- SiPN$_3$ (Cc, monoclinic): r²SCAN+rVV10 calculated band gap E$_g$ 4.9 eV
- VPt8 (I4/mmm): r2SCAN K$_0$ 267 GPa
- ZrNbGa (P6$_3$/mmc, hexagonal), double counting: fixed, bands: pbesol, kelvin: 600: PBEsol+DMFT at 600 K with a fixed double counting, paramagnetic calculated paramagnetic-phase band gap from dynamical mean-field theory 0.0 eV, m*/m$_{band}$ (DMFT) 1.08, DMFT electronic specific heat coefficient per formula unit 3.5 mJ/(mol K²), largest persistent on-site moment along one axis in the paramagnetic DMFT solution 0.10 μB, maximum DMFT instantaneous local moment √⟨m_z²⟩ 1.70 μB
- BiCuOSe (bismuth copper oxyselenide) (P4/nmm, tetragonal): HSE06 calculated band gap E$_g$ 1.1 eV; vs measured: band gap 0.8 eV (ZrCuSiAs type)
- Ni$_3$VTe$_4$ (P$\bar{3}$m1, trigonal): r2SCAN formation energy per atom -0.2 eV per atom
- KBaI$_3$ (R3c, rhombohedral): HSE06 calculated band gap E$_g$ 5.1 eV
- Mg$_2$Co$_5$B$_4$ (Fmmm, orthorhombic): r2SCAN K$_0$ 182 GPa
- BaLa$_2$Se$_4$ (I$\bar{4}$2d, tetragonal): HSE06 magnetization M 0.0 μB/atom
- Bi$_3$Ru$_3$O$_{11}$ (Pn$\bar{3}$, cubic): r2SCAN (remark: the magnetic order is undecided) maximum local moment m$_{max}$ 0.71 μB, saturation magnetisation μ_0M_s 0.04 T, Fermi-level spin polarization magnitude 41 %, E(lowest non-FM order) − E(FM) -29 meV per magnetic atom
- MoGe$_2$ (molybdenum digermanide) (Pnma, orthorhombic): G0W0@HSE06 with spin-orbit coupling E$_{inv}$ (G0W0, negative for inverted bands) -0.88 eV, G0W0 class margin 0.15 eV
- K$_4$ZnP$_2$ (R$\bar{3}$m, rhombohedral): derived from r²SCAN and from AFQMC on cohesion (with the RPA's size correction) AFQMC cohesive energy density 0.0628 eV/Å³
- ErMg3Ni8 (R3m): r2SCAN cell volume per atom 13 Å³/atom
- AgMg2AlTe4 (I-42m): r²SCAN+rVV10 ρ$_{calc}$ 4.53 g cm⁻³, energy relative to the most stable decomposition products 6 meV/atom, cohesive energy 3.28 eV per atom
- CuMn$_2$O$_6$ (Pnnm, orthorhombic): r²SCAN+U K$_0$ 186 GPa
- AgAl$_3$As$_2$Se$_2$ (P$\bar{4}$m2, tetragonal): DD-r²SCANH with spin-orbit coupling DD-r²SCANH direct–fundamental gap difference E$_g$,dir − E$_g$ 0.00 eV
- YAl$_3$Ge$_3$ (R$\bar{3}$, rhombohedral): r2SCAN cell volume per atom 22 Å³/atom